Calculated properties

crystal, symmetry, method, result
Cl6PuSrTl, P-31c, r2SCAN+U, magnetisation 0.19 T
Ga3GeMn4Ni8, R-3m, r²SCAN, magnetisation 1.12 T; spin polarisation at Fermi level -43 %
Cl6KMgTi, C2/c, r2SCAN+U+rVV10, magnetisation 0.049 T
Cr3GaTe8V, R3m, r2SCAN+rVV10, magnetisation 0.33 T; spin polarisation at Fermi level 75 %
F6NiRbRh, P312, r2SCAN+U, magnetisation 0.16 T
F6NpPb, Fm-3m, r²SCAN, magnetisation 0.18 T
CoFeSi, P-62m, r²SCAN, magnetisation 1.06 T; spin polarisation at Fermi level -48 %
Fe2GaNi3, P-3m1, r²SCAN, magnetisation 1.27 T; spin polarisation at Fermi level -61 %